We ran r²SCAN+rVV10 shifted to the HSE06 gap on C₁₈H₁₀F₄ in P-1 and found that its lowest photon energy with direct absorption coefficient α_dir ≥ 1 μm⁻¹ is 3.94 eV, its computed energy difference ΔE (absorption onset minus band gap) is 0.59 eV, its lowest photon energy with direct absorption coefficient α_dir ≥ 10 μm⁻¹ is 3.94 eV, its direct optical absorption coefficient α at λ = 589 nm is 0.00 per μm and its ideal solar cell efficiency η (thickness L = 0.5 μm, direct absorption) is 0.0 %. When Cu1 La1 Mg2 Se4 in Cmcm is calculated with r2SCAN meta-GGA, the energy above the ground-state hull is 48 meV/atom, the atomisation energy per atom is 4.13 eV atom⁻¹ and the crystallographic density Dx is 5.32 g/cm^3.